Simulation summary

Q: What does DFT (PBEsol) give for the neutral point defect Va_I in matlockite-type BaFI (24-atom cell)?
A: The largest atomic spin magnetic moment is 0.014 Bohr magnetons.

Task: estimate the HSE06 hybrid DFT result for a (001) film of V2W5 (about 14 Å thick ({310} on the underlying cubic axes), with Ta for the outermost W).
Answer: computed electronic band gap 0.0 eV

Q: What does BEEF-vdW give for In1 Mn3 Ti5 (space group #44) (remark: doubtful: it includes the strain energy of another functional's geometry)?
A: The formation energy from the elements is -0.1 eV per atom.

Q: What does r2SCAN meta-GGA give for the neutral point defect Va_As (site 1 of 2) in As2 Ga6 N1 P3 (space group #6) (24-atom cell) (remark: doubtful)?
A: The net spin magnetisation per cell is 0.124 Bohr magnetons and the largest atomic spin magnetic moment is 0.014 Bohr magnetons.

Q: What does HISS+SOC give for Ba4 Ga1 Ge7 (space group #187)?
A: The near-Fermi-level density of states (DOS, window half-width ≈ 0.4 eV) is 0.439 states/eV per atom.

Q: What does HSE06 hybrid DFT give for Zn substituting for Co in BaCo2Ge2 (space group I4/mmm) (10% Zn)?
A: The near-Fermi-level density of states (DOS, window half-width ≈ 0.4 eV) is 0.293 states/eV per atom.

Task: estimate the r2SCAN meta-GGA result for In3 Li4 Sc1 Te8 (space group #12).
Answer: directionally averaged hole effective mass (harmonic mean) 0.418 m₀ and ΔH_mix relative to LiScTe2 (Pnnm) and LiInTe2 (Pnnm) 8.455 meV/atom

Task: estimate the PET-OMat-S (machine-learned potential) result for Al1 Zn1 (space group #129).
Answer: formation energy from the elements 0.0 eV per atom